Computed values

Crystal; Space group; Case; Theory; Remark; Result
bare, unpassivated (110) RuAl; -; "C atom (bonded to H, 2 C and Ni, and to Ru of the surface; one of 2 alike) of intact adsorbed NiCp2, coverage 1.00 per nm²"; r2SCAN on r2SCAN+rVV10 geometries; partly dissociated, with a bond stretched by over 18%; range of the initial-state C 1s shifts over the like atoms (highest less lowest) 0.06 eV
N2H4 adsorbate on bixbyite Y2O3(111) bearing 3.1 bridging F per nm² from fluorination; -; coverage 0.52 per nm², intact; RPBE-D3//r2SCAN+rVV10; not checked against measurements; adsorption energy (negative if bound) -1.29 eV
Hf-substituted wurtzite ZnO (cation-site fraction 2.08%) with compensating cation vacancies (cation-site fraction 2.08%); -; stress-free, one quasi-random Zn46HfO48 cell, lowest unconstrained path found for polarization reversal in 48 formula units; DFT (LDA); not checked against measurements; switching barrier 56.7 meV per formula unit
Mn substituting for Co at the coincidence interface of Si-terminated CoSi2(111) with N-terminated wurtzite AlN(000-1); -; most stable site, one solute atom per 1.10 nm², matched at 9:13 surface cells, rotated by 13.9°, AlN strained by 0.7% and 0.7%; DFT-r2SCAN; an idealized interface, with no sites tried inside the AlN; "shortest Mn-N distance from the solute 2.04 Å; shortest Mn-Si distance from the solute 2.42 Å; Bader charge of the Mn solute 0.58 e; Hirshfeld magnetic moment of the Mn solute 2.88 μB; Voronoi volume of the Mn solute 13.5 Å³"
ordered In0.25Al0.75As; P-43m, #215; tin at the indium position, an ordered alloy, with the pure elements as reservoirs; DFT-HSE06; not checked against measurements; "formation energy with Fermi level in mid gap 0.69 eV; most stable charge with Fermi level in mid gap 1 e; formation energy with Fermi level at valence band top (charge +1) -0.39 eV; formation energy with Fermi level at valence band top (charge 0) 1.64 eV; formation energy with Fermi level at valence band top (charge -1) 3.72 eV"
amorphous mixed oxide of indium, gallium and zinc in the atomic proportions 2:1:3; -; Zn atom (bonded to 4 O at 1.91 to 2.16 Å), defect-free, quenched sample 5; r2SCAN with semicore states; "such values missed their lab check; a learned potential made the glass"; quadrupole coupling C_Q of ⁶⁷Zn 34.8 MHz
the 180° domain wall on (10-10) in wurtzite CuI; -; the zigzag inversion boundary IDB*, at +3% biaxial strain across the polar axis; r2SCAN+rVV10; "not checked against measurements; the functionals may have ended in unlike forms of the wall"; wall energy 34.6 mJ/m²
amorphous HfO2 with 6.7 F atoms/nm²; -; C atom (bonded to 2 H, C and Zn) of intact adsorbed ZnEt2, coverage 0.84 per nm²; r2SCAN ΔSCF on r2SCAN+rVV10 geometries; "its lab check passed, but had no case like this; one small patch, and a learned potential made the glass; the surface is metastable, as it has a lower form; a bond of the surface opens"; core-level C 1s binding energy (from the vacuum level of the adsorbate-free surface, calibrated to one measured line) 289.20 eV
molybdenum monocarbide; P-6m2, #187; vacancy-assisted sodium migration, on Mo's site, paired with a vacancy of Mo; DFT-r2SCAN; this method missed its lab check; activation energy of diffusion at a fixed vacancy concentration 2.33 eV
clean W(110); -; "band of the antisymmetric N-C stretch of CH3 bonded to N (mixed with the rock of CH3 bonded to N; the higher in wavenumber of 2 such; one mode per cell) at the reacting site after the step SiMe3(NMe2) → SiMe3* + NMe2*, 1.1 nm² cell"; DFT-PBEsol; the product may have lower forms; mean length of the stretching bonds 1.467 Å
amorphous InGaZnO4 after 0.9 per nm² O-to-2 Cl replacements on the bare surface; -; recoil ejection of ZnCl from the surface, kick along the outward normal to the group ZnCl as a whole with ligands that it shared with its neighbours, which has 2 Zn-O, 1 Zn-Cl and 1 Cl-Zn bonds to the surface and whose Zn lies 1.37 Å below the highest atom, 1.16 nm² cell at 0 K; RPBE on r2SCAN geometries; "not checked against measurements; a learned potential made the glass"; frozen-atom removal energy (to take neutral ZnCl far away with every atom frozen) 4.95 eV
low quartz (silicon dioxide); -; gallium at the silicon position adjacent to gallium at the silicon position, in its lowest form at each charge; DD-r2SCAN; not checked against measurements; "transition level above valence band (0/-1) 2.63 eV; pressure coefficient of the transition level's height above the valence band (0/-1) -20 meV/GPa; pressure coefficient of the transition level's depth below the conduction band (0/-1) 149 meV/GPa"
SiHCl3* → SiHCl2* + Cl* on I-precovered, Si-terminated TaSi2(10-12) (6.5 I/nm²); -; 1.53 nm² cell; RPBE//rev-vdW-DF2; "the surface itself rearranges; the layer rearranges into a higher form than its reference, and a lower one may exist; the search may have missed a lower arrangement of the layer; it binds differently on the clean surface"; energy of the transition state less that on the clean surface, both relative to the gas 3.19 eV
CCHCH2CHCCHCH2CO* → CCHCH2CHCCHCHCO* + H* on Pt(111); -; -; harmonic transition-state theory on optB88-vdW//rev-vdW-DF2; the same calculation in rev-vdW-DF2 missed its lab check on barriers; "log10 of the forward rate constant in s⁻¹ (200 °C) 4.2; log10 of the forward rate constant in s⁻¹ (300 °C) 5.7; log10 of the forward rate constant in s⁻¹ (400 °C) 6.8; log10 of the backward rate constant in s⁻¹ (300 °C, per site at unit coverages) 3.9"
zirconium disilicide; Cmcm, #63; (100) cleavage, C49 structure, axes c < a < b, a cut that shares one atomic plane's atoms between the two sides, with 1 Zr and 1 Si per cell outermost on one side and 1 Zr and 3 Si per cell on the other; r2SCAN+rVV10 on r2SCAN geometries; "not checked against measurements; r2SCAN probably overstates the clean faces' magnetism"; relaxed work of separation (both faces together, in the 1×1 cell) 4.18 J/m²
amorphous In-Ga-Zn oxide (In:Ga:Zn = 3:1:2); -; "O atom (bonded to 3 In and 1 Zn; 3.95 Å from the defect) at interstitial H (charge +1; as a hydroxyl; nearest metals Zn at 2.4 Å, Zn at 2.5 Å, Zn at 2.7 Å, Zn at 2.8 Å and Ga at 3.1 Å)"; HSE06 on r2SCAN geometries; "such values missed their lab check; a learned potential made the glass"; quadrupole coupling C_Q of ¹⁷O -1.82 MHz
atomic H on PtSi(011) (axes b < a < c, Si-terminated) already carrying 2.5 H per square nanometre; -; 1.58 nm² cell; r2SCAN+rVV10//rev-vdW-DF2; the same calculation in rev-vdW-DF2 missed its lab check on clean surfaces; "formation energy (against H2(g)) -0.81 eV; change in adsorption energy from the clean surface (positive if weaker) 0.01 eV"
single Al atom adsorbed at a close-packed step of Ta(110); -; -; DFT-PBEsol; the same calculation in r2SCAN+rVV10 missed its lab check on metal adatoms; adsorption energy at the step's foot, from the free atom (negative if bound) -4.720 eV
amorphous In-Ga-Zn oxide (In:Ga:Zn = 1:2:1); -; mean spectrum of 8 random O atoms, defect-free, quenched sample 8, 1 eV broadening, energy scale calibrated to ZnO's measured peak; LAK with a full core hole on r2SCAN geometries; "such values missed their lab check; a learned potential made the glass"; "onset of the O K-edge absorption (where the cross-section reaches 0.25 Mb) 532.17 eV; centroid of the O K-edge absorption (over 528 to 548 eV) 538.60 eV; peak energy of the O K-edge absorption (the only peak) 534.4 eV"
single Sc atom on freestanding 1H-WSe2 monolayer with two adjacent Se vacancies in the top Se layer; -; -; HSE06+rVV10 on r2SCAN+rVV10 geometries; the same calculation in r2SCAN+rVV10 missed its lab check; "binding energy (at its deepest site, against the free atom, positive if bound) 4.82 eV; energy relative to the free atom (at the transition state for passing through) -1.33 eV; energy relative to an adatom on the pristine sheet (at its deepest site) -3.63 eV; energy relative to an adatom on the pristine sheet (at the transition state for passing through) -0.15 eV"
zirconium trialuminide; I4/mmm, #139; suspended 1.36 nm diameter [110]-oriented nanowire, D023 structure, 48 atoms per repeat, as Al36Zr12; RPBE on rescaled r2SCAN geometries; "functionals differ widely on its moments; its moments gain little, and may vanish with more k-points"; density of states at the Fermi level 0.589 states/(eV atom)
Mo3Si; Pm-3n; Cr migration by the vacancy mechanism, on Mo's site, paired with a vacancy of Mo; optB86b-vdW on r2SCAN geometries; -; magnetic moment of Cr (in the lowest state) 0 μB
gaseous Rh(OH)3; -; -; ωB97M-V//ωB97X-D3(BJ); -; ground-state spin multiplicity 1
bixbyite-phase In2O3(111) after hydroxylation, with 3.4 OH/nm² in bridging positions; -; "surface In atom (bonded to 5 O, and to O of the adsorbate; 1.4 Å below the adsorbate-free surface's top heavy atom; one of 2 alike) beside the adsorbed product of the step O-H* + Ti(OiPr)4 → O-Ti(OiPr)3* + iPrOH, coverage 0.56 per nm²"; r2SCAN ΔSCF on r2SCAN+rVV10 geometries; "its lab check passed, but had no case like this; the product may have lower forms"; "core-level In 3d5/2 binding-energy shift (relative to the substrate's own line) 0.17 eV; initial-state part of the In 3d5/2 shift (relative to the substrate's own line) 0.13 eV; final-state (screening) part of the In 3d5/2 shift (relative to the substrate's own line) 0.04 eV"
wurtzite aluminum nitride; P6_3mc, #186; zirconium at the aluminum position adjacent to silicon at the aluminum position, charge +1, C1 symmetry; DFT-r2SCAN; -; "mean distance from Si to 4 N neighbours (for the defect's Si) 1.767 Å; net spin moment 1 μB"
amorphous In-Zn oxide (In:Zn = 1:2); -; "Zn atom (neighbours O at 1.84, 1.92 and 1.93 Å; nearest metal Zn at 2.79 Å; 2.15 Å from the defect) at an O vacancy (charge +2; the missing O was bonded to 2 In and 2 Zn; nearest metals Zn at 2.2 Å, In at 2.5 Å, Zn at 2.6 Å, In at 2.6 Å and Zn at 3.3 Å)"; LAK on r2SCAN geometries; "such values missed their lab check; a learned potential made the glass"; "quadrupole coupling C_Q of ⁶⁷Zn 51.0 MHz; field-gradient asymmetry η 0.47"
Ir(Me-amd)(CO)2 adsorbed on Ir(111) precovered with 11.2 Al per nm²; -; 1.61 nm² cell, Me-amd: N,N'-dimethylacetamidinate; rev-vdW-DF2; "this method missed its lab check on clean surfaces; the surface itself rearranges; an adsorbed state may be short-lived; the search may have missed a lower arrangement of the layer; it binds differently on the clean surface"; change in adsorption energy from the clean surface (positive if weaker) -0.68 eV
[La(C2H3O2)2(H2O)5]⁺ cation in water; -; "distorted capped square antiprismatic, singlet, ligand bound by 4 carboxyl O; ligand, in any protonation state: acetate"; B3LYP-D4/C-PCM with no outer waters; -; highest harmonic wavenumber 3839 cm-1
isolated Ir adatom on Pd(111) at an A step (square microfacet); -; -; RPBE; "the same calculation in r2SCAN+rVV10 missed its lab check on metal adatoms; the adatom is metastable, as it's lower once it enters or rearranges the surface; functionals disagree on its spin; the slab's magnetism may be an artefact"; adsorption energy at the step's foot, from the free atom (negative if bound) -4.803 eV
cobalt aluminide; Pm-3m, #221; in biaxial tension in (100), equal strains in the plane, free along its normal; DFT-r2SCAN; run without spin, though a magnetic state lies lower at the highest stress; "strain normal to the plane (at 0.8% biaxial strain) -0.5 %; strain normal to the plane (at 2% biaxial strain) -1.3 %; strain normal to the plane (at 4% biaxial strain) -2.3 %"
Hf on Zn's site near the interface of amorphous HfO2 on amorphous InGaZn4O7; -; 1.5 Å into the amorphous InGaZn4O7 from interface 1, at a site bonded to 4 O; HISS; "one site in one model; shallow levels aren't counted; includes a wider rearrangement of the stack"; stable charge across the gap of amorphous InGaZn4O7 2 e
Si2Cl6_ad on the CoSi(100) facet terminated by both Co and Si and already bearing PF3 at a surface density of 3.4 nm⁻²; -; 1.17 nm² cell; RPBE//rev-vdW-DF2; "the same calculation in rev-vdW-DF2 missed its lab check on clean surfaces; an adsorbed state may be short-lived"; change in adsorption energy from the clean surface (positive if weaker) 0.99 eV